With LAK on r2SCAN geometries, we obtain for Si-doped cubic BN (F-43m) with 1.56% of the N sites substituted (1.3×10²¹ cm⁻³) (non-SOC calculation, ordered array of charge-neutral dopants, undoped r2SCAN cell parameters, dopant point group 3m) (remark: not checked against measurements; another form is close in energy, and other methods may prefer it) a theoretical band centre of the majority-spin Si p impurity band in the band gap above the VBM of 1.63 eV, a theoretical bottom of the majority-spin silicon p level in the gap above the valence band edge of 1.49 eV, a theoretical maximum energy of the majority-spin Si p-derived gap states above the VBM of 1.81 eV, a fractional occupation of the in-gap Si p level in the majority spin channel of 100 % and a Si character of the majority-spin Si p level in the band gap of 26 %.